Relaxed structures from a DFT study of the reaction O-H* + Ta(NMe2)5 → O-Ta(NMe2)4* + HNMe2 (first ligand exchange) on hydroxylated anatase TiO2(001), with 4.7 terminal OH per nm²

They can include metastable forms and reference structures, such as a clean host or a free molecule. Learned potentials proposed many of the starting structures, and made any amorphous part.

A slab (C8H35N4O78TaTi36), relaxed in r2SCAN+rVV10 with the first 63 atoms held:
162
Lattice="11.3252 0 0 0 11.3252 0 0 0 32.5" pbc="T T F"
H 8.209 0.358 6
H 1.219 0.565 6.51
H 5.074 3.08 6.616
O 7.602 0.597 6.709
H 11.316 2.146 6.725
O 0.296 0.587 6.818
O 3.492 0.589 6.821
H 3.692 1.567 6.768
H 7.426 2.144 6.76
O 11.254 3.138 6.787
O 4.137 3.077 6.883
O 7.269 3.125 6.881
O 0.017 5.879 7.621
O 3.733 5.895 7.627
O 7.56 5.909 7.598
O 11.28 9.149 7.622
O 3.805 9.166 7.598
O 7.571 9.197 7.658
Ti 11.31 4.165 8.206
Ti 3.755 10.856 8.22
Ti 7.536 10.867 8.233
Ti 3.772 4.221 8.28
Ti 7.527 4.213 8.252
Ti 11.322 10.812 8.269
Ti -0.001 7.499 8.414
Ti 3.772 7.538 8.405
Ti 7.549 7.511 8.417
O 5.666 11.151 8.643
O 1.909 3.917 8.657
O 9.411 4.004 8.693
O 9.453 11.131 8.65
O 5.644 4.198 8.778
O 5.663 7.532 8.775
O 9.434 7.519 8.785
O 1.884 7.566 8.78
O 1.871 10.9 8.752
O 3.765 3.738 10.233
O 7.541 3.722 10.218
O 11.323 3.737 10.187
O 7.551 11.246 10.197
O 11.315 11.25 10.237
O 3.781 11.277 10.204
O 3.774 7.502 10.328
O 7.546 7.479 10.333
O 11.324 7.494 10.337
Ti 1.874 3.714 10.639
Ti 9.431 3.734 10.633
Ti 5.655 11.305 10.639
Ti 9.438 11.298 10.65
Ti 5.659 3.75 10.664
Ti 1.887 7.501 10.727
Ti 5.658 7.518 10.728
Ti 9.437 7.509 10.728
Ti 1.89 11.271 10.658
O 1.876 1.839 11.058
O 5.665 1.846 11.06
O 9.434 1.844 11.06
O 1.883 5.615 11.093
O 5.657 5.631 11.125
O 9.435 5.617 11.103
O 1.894 9.389 11.119
O 5.66 9.404 11.093
O 9.427 9.398 11.096
O 1.891 11.279 12.628
O 5.649 11.301 12.624
O 9.442 11.297 12.633
O 1.879 3.723 12.676
O 5.675 3.73 12.689
O 9.415 3.73 12.68
O 1.879 7.504 12.686
O 5.673 7.521 12.701
O 9.414 7.51 12.691
Ti 1.883 9.403 13.035
Ti 5.661 9.419 13.027
Ti 9.431 9.415 13.026
Ti 1.89 1.834 13.079
Ti 5.657 1.847 13.107
Ti 9.438 1.863 13.093
Ti 1.871 5.593 13.109
Ti 5.674 5.595 13.123
Ti 9.412 5.599 13.131
O 3.772 9.428 13.421
O 11.319 9.409 13.422
O 7.546 9.464 13.418
O 7.556 1.82 13.545
O 11.323 1.829 13.499
O 3.774 1.853 13.523
O 3.782 5.64 13.533
O 7.532 5.631 13.582
O 11.303 5.617 13.55
O 1.877 1.455 14.982
O 5.65 1.61 15.048
O 1.889 5.879 15.033
O 1.883 9.427 14.986
O 5.661 9.449 14.975
O 9.43 9.395 14.976
O 9.472 1.668 15.065
O 5.642 5.738 15.145
O 9.417 5.819 15.104
Ti 3.772 9.428 15.334
Ti 11.32 9.394 15.338
Ti 7.547 9.453 15.334
Ti 0 1.374 15.464
Ti 3.764 1.395 15.502
Ti 7.55 1.457 15.514
Ti 3.778 6.071 15.485
Ti 11.32 6.06 15.525
Ti 7.543 6.064 15.601
O 0.012 7.76 16.122
O 3.778 7.753 16.069
O 7.503 7.775 16.078
O 11.292 11.037 16.129
O 7.572 11.077 16.14
O 3.783 11.037 16.164
O 0.322 2.491 16.899
O 3.561 2.467 16.896
O 7.558 2.569 16.872
H 3.625 3.462 16.969
H 7.552 3.542 17.031
H 0.073 4.066 17.014
O 3.518 5.033 17.007
O 0.104 5.062 16.988
H 1.244 2.422 17.201
O 7.565 5.208 17.2
H 2.633 5.155 17.385
H 9.792 6.981 18.05
H 5.857 7.787 18.107
H 9.294 8.681 18.054
H 5.34 3.872 18.384
H 4.218 7.293 18.556
C 9.451 7.796 18.689
H 9.256 3.156 18.808
H 5.801 2.254 18.923
C 5.22 7.508 18.948
Ta 7.536 5.561 19.137
H 10.872 3.761 19.204
C 5.626 3.284 19.256
N 8.225 7.447 19.381
H 10.269 8.034 19.384
C 9.846 3.656 19.577
N 5.737 6.339 19.638
H 5.13 8.381 19.612
H 7.63 9.435 19.759
H 4.771 3.277 19.948
N 6.826 3.825 19.875
N 9.31 4.968 19.898
C 7.846 8.499 20.295
H 3.846 5.764 20.368
H 9.887 2.997 20.456
H 11.169 5.739 20.516
C 4.858 5.994 20.733
H 7.396 2.03 20.819
C 10.144 5.608 20.891
H 6.965 8.214 20.868
H 8.659 8.721 21.003
C 7.163 3.076 21.063
H 9.746 6.583 21.166
H 5.235 5.133 21.28
H 4.757 6.832 21.439
H 8.019 3.518 21.569
H 6.32 3.056 21.77
H 10.214 4.997 21.804

A slab (C8H35N4O78TaTi36), relaxed in r2SCAN+rVV10 with the first 63 atoms held:
162
Lattice="11.3252 0 0 0 11.3252 0 0 0 32.5" pbc="T T F"
H 8.209 0.358 6
H 1.219 0.565 6.51
H 5.074 3.08 6.616
O 7.602 0.597 6.709
H 11.316 2.146 6.725
O 0.296 0.587 6.818
O 3.492 0.589 6.821
H 3.692 1.567 6.768
H 7.426 2.144 6.76
O 11.254 3.138 6.787
O 4.137 3.077 6.883
O 7.269 3.125 6.881
O 0.017 5.879 7.621
O 3.733 5.895 7.627
O 7.56 5.909 7.598
O 11.28 9.149 7.622
O 3.805 9.166 7.598
O 7.571 9.197 7.658
Ti 11.31 4.165 8.206
Ti 3.755 10.856 8.22
Ti 7.536 10.867 8.233
Ti 3.772 4.221 8.28
Ti 7.527 4.213 8.252
Ti 11.322 10.812 8.269
Ti -0.001 7.499 8.414
Ti 3.772 7.538 8.405
Ti 7.549 7.511 8.417
O 5.666 11.151 8.643
O 1.909 3.917 8.657
O 9.411 4.004 8.693
O 9.453 11.131 8.65
O 5.644 4.198 8.778
O 5.663 7.532 8.775
O 9.434 7.519 8.785
O 1.884 7.566 8.78
O 1.871 10.9 8.752
O 3.765 3.738 10.233
O 7.541 3.722 10.218
O 11.323 3.737 10.187
O 7.551 11.246 10.197
O 11.315 11.25 10.237
O 3.781 11.277 10.204
O 3.774 7.502 10.328
O 7.546 7.479 10.333
O 11.324 7.494 10.337
Ti 1.874 3.714 10.639
Ti 9.431 3.734 10.633
Ti 5.655 11.305 10.639
Ti 9.438 11.298 10.65
Ti 5.659 3.75 10.664
Ti 1.887 7.501 10.727
Ti 5.658 7.518 10.728
Ti 9.437 7.509 10.728
Ti 1.89 11.271 10.658
O 1.876 1.839 11.058
O 5.665 1.846 11.06
O 9.434 1.844 11.06
O 1.883 5.615 11.093
O 5.657 5.631 11.125
O 9.435 5.617 11.103
O 1.894 9.389 11.119
O 5.66 9.404 11.093
O 9.427 9.398 11.096
O 1.901 11.286 12.635
O 5.648 11.295 12.616
O 9.435 11.294 12.619
O 1.884 3.731 12.672
O 5.658 3.74 12.69
O 9.426 3.736 12.683
O 1.868 7.502 12.695
O 5.667 7.52 12.698
O 9.422 7.513 12.691
Ti 1.882 9.407 13.036
Ti 5.656 9.419 13.026
Ti 9.432 9.414 13.025
Ti 1.9 1.838 13.097
Ti 5.659 1.841 13.098
Ti 9.443 1.849 13.095
Ti 1.863 5.586 13.111
Ti 5.658 5.594 13.12
Ti 9.421 5.591 13.12
O 3.771 9.441 13.423
O 7.545 9.482 13.419
O 11.318 9.467 13.422
O 0.008 1.863 13.515
O 3.782 1.873 13.526
O 7.551 1.86 13.521
O 11.306 5.641 13.548
O 7.531 5.647 13.574
O 3.766 5.666 13.554
O 1.901 1.483 15.001
O 5.669 1.492 15.005
O 9.444 1.505 15
O 1.882 9.382 14.983
O 5.658 9.381 14.976
O 9.43 9.362 14.979
O 1.863 5.744 15.096
O 5.64 5.704 15.149
O 9.425 5.788 15.107
Ti 3.77 9.395 15.338
Ti 7.545 9.425 15.33
Ti 11.32 9.421 15.338
Ti 0.012 1.392 15.476
Ti 3.784 1.367 15.504
Ti 7.557 1.398 15.479
Ti 3.773 6.024 15.515
Ti 11.321 6.045 15.541
Ti 7.541 6.039 15.564
O 0.012 7.727 16.08
O 3.751 7.705 16.078
O 7.513 7.73 16.07
O 3.78 10.99 16.165
O 7.557 11.023 16.155
O 11.315 11.014 16.161
O 0.048 2.538 16.789
O 7.572 2.536 16.82
O 3.809 2.441 16.884
H 0.024 3.525 16.943
H 3.78 3.433 16.989
H 7.572 3.509 16.963
O 3.595 4.994 17.059
O 11.282 5.088 17.118
O 7.599 5.169 17.178
H 2.723 5.054 17.474
H 9.668 7.263 17.724
H 10.638 5.221 17.863
H 6.024 7.707 18.037
H 9.21 8.904 18.16
H 5.606 3.663 18.559
H 4.389 7.296 18.564
C 9.474 7.918 18.571
H 9.408 3.011 18.671
C 5.414 7.469 18.909
H 11.063 3.407 19.15
Ta 7.713 5.546 19.077
H 10.417 8.039 19.126
H 6.203 2.153 19.246
C 10.009 3.513 19.429
N 8.392 7.412 19.387
C 5.952 3.194 19.481
N 9.653 4.929 19.547
N 5.908 6.286 19.599
H 5.4 8.351 19.566
N 7.119 3.882 20.015
H 0.277 5.532 20.122
H 7.823 9.316 20.077
H 5.114 3.193 20.191
H 4.015 5.692 20.308
H 9.881 2.984 20.38
C 10.568 5.551 20.495
C 8.081 8.322 20.467
C 5.014 5.958 20.685
H 10.288 6.582 20.693
H 7.243 7.948 21.054
H 8.94 8.457 21.142
H 7.745 2.283 21.235
C 7.501 3.352 21.301
H 5.396 5.126 21.271
H 4.88 6.818 21.358
H 10.57 5.008 21.452
H 8.368 3.882 21.699
H 6.683 3.447 22.032

A slab (C8H35N4O78TaTi36), relaxed in r2SCAN+rVV10 with the first 63 atoms held:
162
Lattice="11.3252 0 0 0 11.3252 0 0 0 32.5" pbc="T T F"
H 8.209 0.358 6
H 1.219 0.565 6.51
H 5.074 3.08 6.616
O 7.602 0.597 6.709
H 11.316 2.146 6.725
O 0.296 0.587 6.818
O 3.492 0.589 6.821
H 3.692 1.567 6.768
H 7.426 2.144 6.76
O 11.254 3.138 6.788
O 4.137 3.077 6.883
O 7.269 3.125 6.881
O 0.017 5.879 7.621
O 3.733 5.895 7.627
O 7.56 5.909 7.598
O 11.28 9.149 7.622
O 3.805 9.166 7.598
O 7.571 9.197 7.658
Ti 11.31 4.165 8.206
Ti 3.755 10.856 8.22
Ti 7.536 10.867 8.233
Ti 3.772 4.221 8.28
Ti 7.527 4.213 8.252
Ti 11.322 10.812 8.269
Ti -0.001 7.499 8.414
Ti 3.772 7.538 8.405
Ti 7.549 7.511 8.417
O 9.453 11.131 8.65
O 5.666 11.151 8.643
O 1.91 3.917 8.657
O 9.411 4.004 8.693
O 5.644 4.198 8.778
O 5.663 7.532 8.775
O 9.434 7.519 8.785
O 1.884 7.566 8.78
O 1.871 10.9 8.752
O 3.765 3.738 10.233
O 7.541 3.722 10.218
O 11.323 3.737 10.187
O 7.551 11.246 10.197
O 11.315 11.25 10.237
O 3.781 11.277 10.204
O 3.774 7.502 10.328
O 7.546 7.479 10.333
O 11.324 7.494 10.337
Ti 1.874 3.714 10.639
Ti 9.431 3.734 10.633
Ti 5.655 11.305 10.639
Ti 9.438 11.298 10.65
Ti 5.659 3.75 10.664
Ti 1.887 7.501 10.727
Ti 5.658 7.518 10.728
Ti 9.437 7.51 10.728
Ti 1.89 11.271 10.658
O 1.876 1.839 11.058
O 5.665 1.846 11.06
O 9.434 1.844 11.06
O 1.883 5.615 11.093
O 5.657 5.632 11.125
O 9.435 5.617 11.103
O 1.894 9.389 11.119
O 5.66 9.404 11.093
O 9.427 9.398 11.096
O 1.911 11.294 12.644
O 5.652 11.283 12.598
O 9.411 11.3 12.628
O 1.87 3.721 12.672
O 5.672 3.73 12.697
O 9.429 3.726 12.68
O 1.874 7.508 12.69
O 5.648 7.519 12.695
O 9.451 7.513 12.696
Ti 1.888 9.409 13.036
Ti 5.656 9.409 13.027
Ti 9.425 9.417 13.022
Ti 5.659 1.834 13.062
Ti 1.899 1.854 13.094
Ti 9.422 1.866 13.089
Ti 1.866 5.601 13.123
Ti 5.66 5.599 13.139
Ti 9.453 5.6 13.139
O 3.773 9.419 13.437
O 7.539 9.406 13.424
O 11.32 9.467 13.404
O 7.543 1.831 13.501
O 11.315 1.815 13.537
O 3.78 1.861 13.514
O 3.767 5.607 13.564
O 7.549 5.636 13.585
O 11.322 5.592 13.558
O 5.668 1.356 14.945
O 1.913 1.622 15.044
O 1.879 9.437 14.988
O 5.659 9.438 14.989
O 9.428 9.471 14.965
O 9.392 1.669 15.07
O 5.644 5.845 15.106
O 9.457 5.828 15.101
O 1.874 5.922 15.063
Ti 7.544 9.41 15.347
Ti 11.312 9.493 15.312
Ti 3.773 9.423 15.355
Ti 3.795 1.388 15.477
Ti 7.531 1.372 15.459
Ti -0.001 1.489 15.481
Ti 3.765 6.08 15.533
Ti 0.002 6.109 15.596
Ti 7.56 6.073 15.558
O 3.764 7.776 16.145
O 11.276 7.836 16.064
O 11.314 11.121 16.147
O 7.575 7.786 16.152
O 3.742 11.04 16.181
O 7.58 11.044 16.163
O 4.117 2.522 16.817
O 7.11 2.532 16.833
O 0.028 2.695 16.77
H 3.922 3.51 16.879
H 0.047 3.684 16.884
H 6.146 2.537 17.008
H 7.439 4.081 16.993
O 3.613 5.015 16.989
O 7.559 5.069 17.016
O 0.138 5.286 17.179
H 2.91 5.062 17.746
H 1.505 9.058 17.697
H 2.349 7.617 18.23
H 10.518 9.405 18.278
H 1.431 3.016 18.468
H 8.899 3.431 18.463
C 1.626 8.374 18.542
H 10.569 3.051 18.863
N 0.354 7.775 18.904
H 3.075 3.028 19.085
C 10.629 8.74 19.143
C 2.072 3.436 19.243
C 9.671 3.545 19.229
N 2.109 4.901 19.156
Ta 0.28 5.858 19.196
H 9.672 8.242 19.301
H 2.053 8.948 19.376
N 9.914 4.941 19.534
H 7.932 5.63 19.486
H 4.114 5.086 19.752
H 10.85 9.365 20.019
H 9.336 3.019 20.134
C 3.122 5.42 20.077
H 3.127 6.511 20.084
H 1.724 3.098 20.23
C 8.779 5.572 20.179
H 9.033 6.577 20.516
H 8.471 4.993 21.061
H 2.952 5.074 21.104
N 0.41 6.169 21.205
H 1.189 8.123 21.205
H 10.973 4.268 21.694
C 0.975 7.31 21.896
C 0.102 5.134 22.176
H 1.91 7.052 22.416
H 1.004 4.796 22.706
H 0.281 7.684 22.663
H 10.732 5.508 22.942

A slab (C8H35N4O78TaTi36), relaxed in r2SCAN+rVV10 with the first 63 atoms held:
162
Lattice="11.3252 0 0 0 11.3252 0 0 0 32.5" pbc="T T F"
H 8.209 0.358 6
H 1.219 0.565 6.51
H 5.074 3.08 6.616
O 7.602 0.597 6.709
H 11.316 2.146 6.725
O 0.296 0.587 6.818
O 3.492 0.589 6.821
H 3.692 1.567 6.768
H 7.426 2.144 6.76
O 11.254 3.138 6.788
O 4.137 3.077 6.883
O 7.269 3.125 6.881
O 0.017 5.879 7.621
O 3.733 5.895 7.627
O 7.56 5.909 7.598
O 11.28 9.149 7.622
O 3.805 9.166 7.598
O 7.571 9.197 7.658
Ti 11.31 4.165 8.206
Ti 3.755 10.856 8.22
Ti 7.536 10.867 8.233
Ti 3.772 4.221 8.28
Ti 7.527 4.213 8.252
Ti 11.322 10.812 8.269
Ti -0.001 7.499 8.414
Ti 3.772 7.538 8.405
Ti 7.549 7.511 8.417
O 9.453 11.131 8.65
O 5.666 11.151 8.643
O 1.91 3.917 8.657
O 9.411 4.004 8.693
O 5.644 4.198 8.778
O 5.663 7.532 8.775
O 9.434 7.519 8.785
O 1.884 7.566 8.78
O 1.871 10.9 8.752
O 3.765 3.738 10.233
O 7.541 3.722 10.218
O 11.323 3.737 10.187
O 7.551 11.246 10.197
O 11.315 11.25 10.237
O 3.781 11.277 10.204
O 3.774 7.502 10.328
O 7.546 7.479 10.333
O 11.324 7.494 10.337
Ti 1.874 3.714 10.639
Ti 9.431 3.734 10.633
Ti 5.655 11.305 10.639
Ti 9.438 11.298 10.65
Ti 5.659 3.75 10.664
Ti 1.887 7.501 10.727
Ti 5.658 7.518 10.728
Ti 9.437 7.51 10.728
Ti 1.89 11.271 10.658
O 1.876 1.839 11.058
O 5.665 1.846 11.06
O 9.434 1.844 11.06
O 1.883 5.615 11.093
O 5.657 5.632 11.125
O 9.435 5.617 11.103
O 1.894 9.389 11.119
O 5.66 9.404 11.093
O 9.427 9.398 11.096
O 5.653 11.288 12.611
O 9.464 11.296 12.644
O 1.873 3.723 12.674
O 5.67 3.72 12.694
O 9.43 3.722 12.679
O 1.911 7.514 12.654
O 5.661 7.515 12.697
O 9.418 7.506 12.686
O 1.859 11.295 12.669
Ti 1.887 9.416 13.038
Ti 5.658 9.41 13.028
Ti 9.442 9.415 13.029
Ti 5.646 1.829 13.089
Ti 1.852 1.864 13.136
Ti 9.461 1.859 13.12
Ti 1.897 5.616 13.074
Ti 5.678 5.588 13.117
Ti 9.423 5.593 13.109
O 0 9.345 13.429
O 3.773 9.421 13.431
O 7.551 9.411 13.414
O 3.749 1.827 13.544
O 7.559 1.811 13.521
O 0 5.609 13.501
O 3.787 5.614 13.514
O 11.313 1.846 13.588
O 7.544 5.617 13.57
O 1.901 6.12 14.944
O 5.658 1.462 14.98
O 1.89 9.342 14.99
O 5.661 9.421 14.974
O 9.439 9.427 14.981
O 1.878 1.74 15.139
O 9.417 1.69 15.131
O 5.64 5.781 15.112
O 9.459 5.83 15.062
Ti 0.003 9.348 15.347
Ti 7.548 9.381 15.328
Ti 0.014 6.036 15.436
Ti 3.77 6.094 15.448
Ti 3.775 9.397 15.352
Ti 3.776 1.405 15.518
Ti 7.536 1.384 15.467
Ti 7.559 6.037 15.558
Ti 11.322 1.44 15.658
O 3.831 7.758 16.145
O 7.548 7.75 16.125
O 0.071 11.039 16.068
O 3.727 11.038 16.143
O 7.527 11.035 16.097
O 11.283 7.723 16.156
O 0.359 4.739 16.605
O 3.35 4.874 16.762
O 4.095 2.438 16.947
O 7.182 2.487 16.91
H 2.382 4.772 16.869
H 3.874 3.416 16.951
H 0.071 3.87 16.984
H 7.538 4.038 17.04
O 7.624 5.031 17.001
H 6.233 2.489 17.14
O 11.217 2.222 17.279
H 9.221 0.58 17.584
H 9.633 10.197 17.784
H 2.008 0.222 18.207
C 9.451 11.141 18.319
H 1.574 5.604 18.707
H 10.515 5.686 18.661
H 3.556 0.845 18.79
H 8.548 10.982 18.93
N 10.586 0.205 19.112
C 2.569 0.495 19.103
H 2.407 4.134 19.25
Ta 0.078 2.057 19.318
N 0.308 4.076 19.441
C 1.566 4.797 19.45
C 10.527 5.011 19.526
H 11.21 9.568 19.537
H 9.57 4.487 19.555
H 2.688 10.917 19.716
N 1.873 1.532 19.856
C 10.909 10.483 20.067
H 1.728 5.273 20.431
H 10.606 5.637 20.427
H 8.804 0.809 20.574
H 10.046 10.22 20.697
H 0.399 10.783 20.726
H 3.585 2.268 20.829
N 10.278 2.262 20.982
C 2.575 1.912 21.064
C 9.073 1.529 21.338
H 8.229 2.221 21.466
H 2.043 2.707 21.586
H 2.672 1.055 21.745
H 0.08 3.84 21.824
C 10.521 3.244 22.03
H 9.666 3.923 22.148
H 9.2 1 22.293
H 10.661 2.733 22.992
